DFT results

PBEsol ΔSCF on r2SCAN+rVV10 geometries run on bare a-InGaZnO4, Si atom (bonded to 3 Cl and Si) of intact adsorbed Si2Cl6, coverage 0.86 per nm² (remark: its lab check passed, but had no case like this; one small patch, and a learned potential made the glass; at best metastable, as a reacted form is lower) finished: Si 2p3/2 binding energy (referenced to the vacuum level of the adsorbate-free surface, calibrated to one measured line) = 108.09 eV